| Crystal | Space group | System | Theory | Surface formation energy [J/m²] |
|---|---|---|---|---|
| C4S6 | P21/c | (111) surface | r2SCAN+rVV10 | 0.21 |
| ZrPd2Al5 | I4/mmm | (116) surface | r²SCAN | 1.65 |
| Pt6Si5 | P21/m | (100) surface plane | RPBE | 1.16 |
| La(CN2)Cl | P21/m | (001) surface plane | r2SCAN+rVV10 | 0.58 |
| dhcp lanthanum | P63/mmc | (20-21) surface plane | r²SCAN | 0.79 |
| Cu3Au4Al | I4/mmm | (100) surface plane | r²SCAN | 1.19 |
| NiSn(BO3)2 | R-3 | (01-12) surface | r2SCAN+U | 1.17 |
| Ag2InGaS4 | I-4 | (110) surface | r2SCAN+rVV10 | 0.90 |
| PrFe2GeC | Cmcm | (111) surface plane | r²SCAN | 1.66 |
| lead arsenite (PbAs2O4) | P21/c | (001) surface plane | r²SCAN | 0.26 |
| Ag2MgSiSe4 | I-42m | (001) surface | r2SCAN+rVV10 | 0.40 |
| Mg2HgS3 | Cmc21 | (010) surface plane | r²SCAN | 0.47 |